Simulation summary

Within LDA, the (100) face of nisbite (NiSb$_2$) (d$_{slab}$ = 10.4 Å) is found to have a N(E) within ~0.2 eV of E$_F$ of 0.359 states/eV per atom.